We ran hybrid DFT (HSE06) on S on N's site next to a vacancy of N in wurtzite AlN (P63mc) (charge -1, spin 1/2, about C1 symmetry) and found that its summed spin population Σρ(Al) is 0.72 electrons, its summed spin population Σρ(N) is 0.27 electrons and its summed spin population Σρ(S) is 0.01 electrons.
We ran PBEsol on HSE06 geometries on bismuth on the aluminum site in alpha-Al2O3 (+1 charge state, S = 1/2, symmetry close to C3) and found that its summed spin population Σρ(Al) is 0.00 electrons, its summed spin population Σρ(Bi) is 0.23 electrons and its summed spin population Σρ(O) is 0.77 electrons.